Calculated properties

a Ga vacancy near the interface of Si3N4 on the polar faces of Al0.25Ga0.75N, 3.9 Å into the Al0.25Ga0.75N from interface 2, the N face, (000-1), of Al0.25Ga0.75N against Si3N4, at a site bonded to 4 N by TASK (remark: one site in one model; a nearby site is lower; a lower state of another sort isn't counted; the defect moves or rebonds away from this site; the same calculation in HSE06 missed its lab check) → effective correlation energy U_eff at charge state -1 0.23 eV
Ir(acac)(CO) adsorbed on Ir(100), acac: acetylacetonate by r²SCAN+rVV10//rev-vdW-DF2 (remark: the same calculation in rev-vdW-DF2 missed its lab check) → reaction energy to form it from solid iridium and gaseous CH4, H2O and H2 5.46 eV
gas-phase reaction Pt(CH3O)Cl(CO)2 + CH3OH → Pt(CH3O)2(CO)2 + HCl by PBE0-D3(BJ)//ωB97X-D3(BJ) (remark: the same calculation in ωB97M-V missed its lab check on transition metals' reaction enthalpies) → H(products) − H(reactants) at 298 K 81.6 kJ/mol
the reaction Zr(C2H4)I3* → ZrI3* + C2H4* on Al-terminated D023-ZrAl3(110) by r²SCAN+rVV10//rev-vdW-DF2 (remark: the same calculation in rev-vdW-DF2 missed its lab check; no saddle was found on the path) → peak energy of the proposed reaction pathway with respect to the adsorbed reactant 0.73 eV
α-Al2O3 in R-3c, Ca on Al's site next to Si on Al's site, charge +2, spin 1, about C1 symmetry, nucleus: O with 3 Al at 1.86 to 1.93 Å and 1 Ca at 2.14 Å, 2.15 Å from the atom with the most spin by r²SCAN on HSE06 geometries → ¹⁷O quadrupole coupling constant -5.18 MHz, spin-up minus spin-down electron count in the atom's Voronoi cell 0.365 electrons
the third intermediate in the aqueous cleavage of the Sn-O bond of SnF3-OSi(OH)3 (a cluster model of a silicate of Sn) by HF2⁻, 3 further explicit waters, etchant at 1 mol/L, a path on which the metal first binds the new group; at this point: with the bond whole and a new group other than water on the metal by B3LYP-D4/C-PCM → d(Sn–O) for the bond to the leaving group 2.145 Å
Sb2Te3 in R-3m, rhombohedral, tetradymite structure, stretched along [0001] under uniaxial stress by r²SCAN+rVV10 (remark: not checked against measurements) → ε_eng at peak tensile stress 8.8 %
adsorbed AlCl3 on Al-terminated Ni2Al3(10-11) by rev-vdW-DF2 (remark: this method missed its lab check) → adsorption energy E_ads (negative = bound) -2.56 eV, formation energy referenced to solid Al and gas-phase HCl and H2 -5.56 eV
Si2H6* → SiH3SiH2* + H* step on CsCl-type RuSi(110) with Ru/Si termination and a PF3 precoverage of 3.1 nm⁻², simulation cell of 0.97 nm² in the surface plane by optB88-vdW//rev-vdW-DF2 (remark: the same calculation in rev-vdW-DF2 missed its lab check on clean surfaces' barriers; an adsorbate has partly split) → reverse activation energy relative to the separately adsorbed products 0.94 eV
S diffusion along the Σ13 (320)[001] symmetric tilt grain boundary in fcc Cu by r2SCAN meta-GGA (remark: this method missed its lab check) → E_a along [001], with any defect formation energy included 0.85 eV, E_a along [2-30], with any defect formation energy included 1.45 eV
rhombohedral LaAlO3, Fe substitutional on Al, N↑ − N↓ equivalent to 4 μB at q = +1 and 5 μB at q = 0 by DD-r²SCAN (remark: the carrier changes its orbital on the way; from an extrapolated curve; such barriers missed their lab check, and real ones can be far lower) → classical activation energy for hole capture at charge 0, from the CC diagram 0.00 eV
decomposition of chemisorbed or physisorbed CH3C(CH)CH3 to surface-bound CH3C(C)CH3 and H on Al/Ru-terminated RuAl(110) by r²SCAN+rVV10//rev-vdW-DF2 (remark: not checked against measurements; the slab's lower magnetic state isn't used) → reaction energy relative to isolated adsorbed species, without coadsorbate interactions -0.63 eV
interstitial Cu atom in the vicinity of the a-Al2O3/a-InGaZn4O7 interface, on the a-Al2O3 side, 1.8 Å from interface 1, bonds to O: 4 at charge +3, 4 at charge +1 by HSE06 hybrid DFT (remark: one site in one model; not converged with the cell's size; this method missed its lab check) → defect level (+2/+1) above E_V of a-InGaZn4O7 2.20 eV, E_C − E_t (+2/+1, a-InGaZn4O7) 0.27 eV, defect level (+2/+1) above E_V of a-Al2O3 2.16 eV, E_C − E_t (+2/+1, a-Al2O3) 3.28 eV
gaseous ZnCl(OAc), name: (acetato)chlorozinc by binary-encounter-Bethe (BEB) theory on Hartree-Fock orbitals with an ωB97M-V threshold (remark: not checked against measurements) → rate coefficient for ionization by electron impact (Maxwell–Boltzmann distribution, k_BT_e = 2 eV) 1.4e-16 m³/s, rate coefficient for ionization by electron impact (Maxwell–Boltzmann distribution, k_BT_e = 3 eV) 1.5e-15 m³/s
amorphous Al2O3 on amorphous SiO2, O atom (bonded to 3 Al at 1.76 to 1.81 Å; 3.2 Å from the defect's centre; 0.3 Å into the amorphous Al2O3 from the interface) at interstitial H (charge +1; 1.5 Å into the amorphous SiO2 from the interface) in a stack by r²SCAN ΔSCF on HSE06 geometries (remark: atoms' shifts narrowly missed their lab check; one small model of the interface; includes a wider rearrangement of the stack; not converged with the cell's size) → O 1s CLS vs. mean BE inside defect-free a-Al2O3 1.13 eV
amorphous In-Ga-Zn oxide (In:Ga:Zn = 3:1:1), O atom (bonded to 2 In, 1 Ga and 1 Zn at 1.88 to 2.53 Å), defect-free, quenched sample 6 by r2SCAN meta-GGA (remark: such values missed their lab check; a learned potential made the glass; the sign means little, as η is near 1) → ¹⁷O quadrupole coupling constant (C_Q) 2.82 MHz, η_Q 0.93